Computed values

## ilmenite-type MgSnO3 (R-3), (0001) surface, 4.7 Å film
LDA results
E_surf: 1.17 J m⁻²